DFT results

clean (110)-oriented GaAs surface, O atom (bonded to Ru) of intact adsorbed RuO4, areal coverage of 0.74 per square nanometer by PBEsol ΔSCF on r2SCAN+rVV10 geometries (remark: not checked against measurements; partly dissociated, with a bond stretched by over 18%; a bond of the surface opens; less sure, as electrons probably drifted into a level that the hole pulls down) -> chemical shift ΔEb of the oxygen 1s binding energy relative to oxygen bonded to ruthenium in RuO₄ vapour -3.88 eV
cation-terminated In₀.₅Ga₀.₅As(001) capped with Al₂O₃, O atom (bonded to 3 Al at 1.75 to 1.87 Å; 2.9 Å from the defect's centre; 2.8 Å into the amorphous Al2O3 from the interface) at an O vacancy (charge +2; 0.8 Å into the amorphous Al2O3 from the interface) in a stack by r2SCAN ΔSCF on HSE06 geometries (remark: atoms' shifts narrowly missed their lab check; one small model of the interface; the alloy is an ordered stand-in; atoms move off their sites) -> core-level shift (CLS) of O 1s from its mean binding energy inside the pristine (defect-free) amorphous Al₂O₃ 1.05 eV
amorphous Ga-Zn-O with Ga:Zn = 5:1, O atom (of a hydroxyl; neighbours Ga at 1.88 Å (which has 5 O), Ga at 2.07 Å (5 O); H at 0.989 Å; 0.99 Å from the defect) at interstitial H (charge -1; as a hydroxyl; nearest metals Ga at 2.3 Å, Ga at 2.6 Å, Ga at 2.7 Å, Zn at 3.0 Å and Ga at 3.2 Å) by LAK ΔSCF on r2SCAN geometries (remark: a learned potential made the glass; metals trap two of the electrons; includes a lasting rearrangement of the glass; without the cell's charged background, about 0.2 eV higher per unit of positive charge) -> O 1s XPS binding energy shift vs. the mean over O atoms in the defect-free film 0.69 eV
amorphous In-Ga-O with In:Ga = 1:2, O atom (neighbours Ga at 1.83 Å (which has 4 O), In at 2.12 Å (5 O), In at 2.26 Å (6 O)), defect-free, melt-quenched sample 5 by HSE06 ΔSCF on r2SCAN geometries (remark: not checked against measurements; a learned potential made the glass) -> O 1s XPS binding energy shift vs. the mean over O atoms in the defect-free film 0.28 eV
ZnO, complex of lithium at an interstitial site and a sodium dopant on a zinc site, charge 0, atom: O with 1 Li at 1.87 Å, 3 Zn at 1.97 to 1.99 Å and 1 Na at 2.25 Å, 1.9 Å from the defect by HSE06 ΔSCF on r2SCAN geometries (remark: such values missed their lab check) -> O 1s core-level shift relative to the perfect crystal -0.25 eV
SiO2 on Si3N4, O atom (bonded to 2 Si at 1.61 to 1.67 Å with an angle of 126°; 2.4 Å from the defect's centre; 0.8 Å into the amorphous Si3N4 from the interface) at a Si dangling bond (backed by two N and one O) with added Br (charge 0; 0.2 Å into the amorphous SiO2 from the interface) in a stack by r2SCAN ΔSCF on HSE06 geometries (remark: atoms' shifts narrowly missed their lab check; one small model of the interface; includes this model's interface dipole) -> core-level shift (CLS) of O 1s from its mean binding energy inside the pristine (defect-free) amorphous SiO₂ -0.29 eV
amorphous SiO₂ on an amorphous InGaZnO₄ substrate, O atom (bonded to 2 Si at 1.60 to 1.63 Å with an angle of 158°; 4.6 Å from the defect's centre; 1.3 Å into the amorphous SiO2 from the interface) at an O vacancy with added F (charge +1; 5.7 Å into the amorphous SiO2 from the interface) in a stack by r2SCAN ΔSCF on HSE06 geometries (remark: atoms' shifts narrowly missed their lab check; one small model of the interface; includes this model's interface dipole) -> core-level shift (CLS) of O 1s from its mean binding energy inside the pristine (defect-free) amorphous InGaZnO₄ 1.64 eV
amorphous In-Ga-O with In:Ga = 1:1, O atom (neighbours Ga at 1.96 Å (which has 4 O), Ga at 2.00 Å (4 O), In at 2.15 Å (5 O), In at 2.23 Å (6 O); 2.98 Å from the defect) at an O vacancy (charge +2; the missing O was bonded to 1 In and 2 Ga; nearest metals In at 2.2 Å, Ga at 2.4 Å, Ga at 2.8 Å, In at 2.9 Å and In at 3.4 Å) by HSE06 ΔSCF on r2SCAN geometries (remark: not checked against measurements; a learned potential made the glass; includes a lasting rearrangement of the glass; without the cell's charged background, about 0.2 eV higher per unit of positive charge) -> O 1s XPS binding energy shift vs. the mean over O atoms in the defect-free film 1.10 eV
h-BN, complex of an oxygen dopant on a nitrogen site and a magnesium dopant on a boron site, at the measured lattice, charge 0, atom: O with 2 B at 1.41 Å and 1 Mg at 1.92 Å, part of the defect by r2SCAN ΔSCF (remark: such values missed their lab check) -> ΔEB(O 1s) relative to O_N (q = +1) -2.91 eV, initial-state contribution to the O 1s core-level shift relative to substitutional O on the N site in charge state +1 -3.16 eV, final-state contribution to the O 1s core-level shift relative to O on the N site in charge state +1 0.25 eV
Ti₃AlC(001)/a-HfO₂/Ti₃AlC(001) stack, O atom (bonded to 4 Hf at 2.03 to 2.46 Å; 3.2 Å from the defect's centre; 4.5 Å into the amorphous HfO2 from the electrode's outer plane) at Cl on O's site (1.9 Å into the amorphous HfO2 from the electrode's outer plane) in a stack by PBEsol ΔSCF on r2SCAN geometries (remark: atoms' shifts narrowly missed their lab check; one small model of the interface; the stack's own moments are left out) -> defect-induced shift in the O 1s binding energy of the same atom 0.18 eV, initial-state O 1s binding energy shift relative to the same atom in the defect-free structure 0.27 eV, final-state contribution to the O 1s core-level shift relative to the same atom without the defect -0.09 eV
monoclinic HfO₂ (space group P2₁/c), complex of copper at an interstitial site and a strontium dopant on a hafnium site, charge +1, atom: O with 1 Cu at 1.83 Å, 2 Hf at 2.07 to 2.25 Å and 1 Sr at 2.37 Å, 1.8 Å from the defect by PBEsol ΔSCF on r2SCAN geometries (remark: such values missed their lab check; less sure, as charge may have moved towards the hole) -> O 1s binding energy shift with respect to the corresponding site in the pristine bulk 0.53 eV, O 1s binding energy minus its site-averaged value in the defect-free lattice 0.29 eV
hydroxylated hexagonal La₂O₃(0001) (10.0 OH/nm²), surface O atom (bonded to 3 La, and to Al of the adsorbate; 0.3 Å below the adsorbate-free surface's top heavy atom) beside the adsorbed product of the step O-AlMeCl* + H2O → O-AlCl(OH)* + CH4 (earlier: AlMe2Cl monomer binds at O-H and loses Me as CH4), areal coverage of 0.83 per square nanometer by HSE06 ΔSCF on r2SCAN+rVV10 geometries (remark: its lab check passed, but had no case like this; one of several forms of this termination; the surface is metastable, as it has a lower form; the substrate's O line converged slowly; the product may have lower forms; a little less sure, as it converged slowly) -> O 1s core-level shift with respect to the substrate line 0.76 eV
amorphous In-Zn-O with In:Zn = 2:1, O atom (of a hydroxyl; neighbours In at 2.11 Å (which has 5 O), In at 2.28 Å (6 O); H at 0.994 Å; 0.99 Å from the defect) at interstitial H (charge +1; as a hydroxyl; nearest metals Zn at 2.5 Å, In at 2.6 Å, In at 2.6 Å, Zn at 2.7 Å and In at 2.8 Å) by r2SCAN ΔSCF (remark: a learned potential made the glass; without the cell's charged background, about 0.2 eV higher per unit of positive charge) -> O 1s XPS binding energy shift vs. the mean over O atoms in the defect-free film 1.17 eV
amorphous In-Zn oxide (In:Zn = 1:2), O atom (of a hydroxyl; neighbours Zn at 2.01 Å (which has 3 O), In at 2.12 Å (5 O), In at 2.62 Å (7 O); H at 0.993 Å; 0.99 Å from the defect) at an O vacancy holding two H (charge +2; as one H on metal and a hydroxyl; the missing O was bonded to 1 In and 3 Zn; nearest metals Zn at 1.9 Å, Zn at 2.0 Å, In at 2.2 Å, Zn at 2.2 Å and Zn at 2.8 Å) by r2SCAN ΔSCF (remark: a learned potential made the glass; without the cell's charged background, about 0.2 eV higher per unit of positive charge) -> O 1s XPS binding energy shift vs. the mean over O atoms in the defect-free film 1.33 eV
amorphous Ga-Zn-O with Ga:Zn = 1:2, O atom (neighbours Ga at 1.83 Å (which has 4 O), Ga at 1.84 Å (4 O), Zn at 2.13 Å (4 O); 3.5 Å from the defect) at an O vacancy (charge +2; the missing O was bonded to 1 Ga and 2 Zn; nearest metals Ga at 1.9 Å, Zn at 2.6 Å, Zn at 3.0 Å, Ga at 3.0 Å and Zn at 3.6 Å) by LAK ΔSCF on r2SCAN geometries (remark: not checked against measurements; a learned potential made the glass; without the cell's charged background, about 0.2 eV higher per unit of positive charge) -> O 1s XPS binding energy shift vs. the mean over O atoms in the defect-free film -0.30 eV
amorphous HfO₂ on an amorphous In₂O₃ substrate, O atom (bonded to 3 In at 2.02 to 2.05 Å; 3.1 Å from the defect's centre; 3.0 Å into the amorphous In2O3 from the interface) at an In vacancy with added 3 H (charge +2; 3.5 Å into the amorphous In2O3 from the interface) in a stack by PBEsol ΔSCF on HSE06 geometries (remark: atoms' shifts narrowly missed their lab check; one small model of the interface; includes a wider rearrangement of the stack) -> core-level shift (CLS) of O 1s from its mean binding energy inside the pristine (defect-free) amorphous In₂O₃ -0.40 eV, initial-state part of ΔEB(O 1s) w.r.t. the mean EB of interior sites in amorphous In₂O₃ with the defect absent -0.63 eV, screening contribution to the O 1s binding-energy shift with respect to the average inside the a-In₂O₃ without the defect 0.23 eV
amorphous ZrO2 on amorphous Al2O3, O atom (bonded to 4 Zr at 2.11 to 2.50 Å; 2.1 Å from the defect's centre; 4.4 Å into the amorphous ZrO2 from the interface) at an O vacancy (charge +2; 5.5 Å into the amorphous ZrO2 from the interface) in a stack by HSE06 ΔSCF (remark: atoms' shifts narrowly missed their lab check; one small model of the interface; includes a wider rearrangement of the stack) -> defect-induced shift in the O 1s binding energy of the same atom 0.43 eV
amorphous Ga₂O₃, O atom (neighbours Ga at 1.81 Å (which has 4 O), Ga at 1.91 Å (6 O), Ga at 1.95 Å (5 O)), defect-free, melt-quenched sample 5 by r2SCAN ΔSCF (remark: not checked against measurements; a learned potential made the glass) -> O 1s XPS binding energy shift vs. the mean over O atoms in the defect-free film -0.15 eV
amorphous In-Ga-Zn oxide (In:Ga:Zn = 1:4:1), hydroxyl's O at interstitial H (charge +1) by LAK ΔSCF on r2SCAN geometries (remark: a learned potential made the glass; without the cell's charged background, about 0.2 eV higher per unit of positive charge; some sites include a lasting rearrangement of the glass) -> O 1s core-level binding energy shift relative to the O average in the defect-free film, averaged over the 3 sites bonded to 1 In and 2 Ga 1.57 eV, mean shift in O 1s core-electron binding energy (ΔCEBE) across the 4 sites whose first coordination shell is 1 In, 1 Ga and 1 Zn, measured from the O average in the defect-free film 1.64 eV
surface-fluorinated bixbyite In₂O₃(111) (3.4 F_br/nm²), O atom (in CHO2; bonded to C, and to In of the surface; one of 2 alike) of reacted HCOOH (split into CHO2 (on In) and H (on O)), areal coverage of 0.56 per square nanometer by r2SCAN ΔSCF on r2SCAN+rVV10 geometries (remark: not checked against measurements; other products may be lower) -> chemical shift ΔEb of the oxygen 1s binding energy relative to oxygen bonded to carbon in HCOOH vapour -1.24 eV, initial-state contribution to the O 1s core-level shift relative to O bonded to C in gas-phase HCOOH 0.81 eV, O 1s core-level shift minus its initial-state part, relative to O bonded to C in gas-phase HCOOH -2.05 eV
ordered Hf₀.₅Zr₀.₅O₂ (space group Pc), complex of a tungsten dopant on a hafnium site and an aluminum dopant on a hafnium site, polar orthorhombic phase, Hf and Zr in alternate (001) planes, charge +1, atom: O with 1 Al at 2.05 Å, 2 Zr at 2.17 to 2.43 Å and 1 W at 2.19 Å, 2.1 Å from the defect by HSE06 ΔSCF on r2SCAN geometries (remark: such values missed their lab check) -> O 1s binding energy shift with respect to the corresponding site in the pristine bulk -0.03 eV, O 1s binding energy minus its site-averaged value in the defect-free lattice 0.21 eV
o-phase HfO₂(100) on an amorphous SiO₂ layer, O atom (bonded to 1 Si at 1.60 Å and 1 Hf at 2.06 Å with an angle of 103°; 2.6 Å from the defect's centre; 0.9 Å into the amorphous SiO2 from the interface) at interstitial H (charge -1; 1.1 Å into the orthorhombic HfO2 from the interface) in a stack by r2SCAN ΔSCF on HSE06 geometries (remark: atoms' shifts narrowly missed their lab check; one small model of the interface) -> defect-induced shift in the O 1s binding energy of the same atom -0.25 eV
amorphous Ga-Zn-O with Ga:Zn = 1:1, hydroxyl's O at interstitial H (charge -1; with two electrons trapped on metals) by r2SCAN ΔSCF (remark: a learned potential made the glass; without the cell's charged background, about 0.2 eV higher per unit of positive charge; some sites may ionize in a larger cell; most sites include a lasting rearrangement of the glass) -> O 1s core-level shift (CLS) averaged over 33 sites and referenced to the mean O binding energy in the defect-free film 0.82 eV, O 1s chemical shift with respect to the average O 1s binding energy in the defect-free film, lowest of 33 sites 0.03 eV, O 1s chemical shift with respect to the average O 1s binding energy in the defect-free film, highest of 33 sites 1.65 eV, O 1s core-level binding energy shift relative to the O average in the defect-free film, averaged over the 12 sites bonded to 1 Ga and 1 Zn 0.89 eV, O 1s core-level binding energy shift relative to the O average in the defect-free film, averaged over the 8 sites bonded to 1 Ga and 2 Zn 0.99 eV, site-averaged O 1s CLS in 2-fold zinc coordination (6 sites, site BE minus mean O BE in the defect-free film) 0.58 eV
amorphous In-Zn oxide (In:Zn = 1:1), O atom (of a hydroxyl; neighbours Zn at 2.06 Å (which has 5 O), Zn at 2.14 Å (6 O), In at 2.18 Å (6 O); H at 0.972 Å; 0.97 Å from the defect) at interstitial H (charge +1; as a hydroxyl; nearest metals Zn at 2.5 Å, Zn at 2.5 Å, Zn at 2.5 Å, In at 2.7 Å and In at 2.8 Å) by r2SCAN ΔSCF (remark: a learned potential made the glass; includes a lasting rearrangement of the glass; without the cell's charged background, about 0.2 eV higher per unit of positive charge) -> O 1s XPS binding energy shift vs. the mean over O atoms in the defect-free film 1.67 eV